compound; symmetry; functional; Hill-averaged shear modulus GH [GPa]; E_Hill [GPa]; νH; longitudinal acoustic velocity (polycrystalline average) [km/s]; polycrystalline shear wave velocity [km/s]; elastic-constant Debye temperature TD [K]
TaVN2; Pmm2; MACE-MPA-0 (machine-learned potential); 128.9; 340.3; 0.320; 6.682; 3.441; 534.1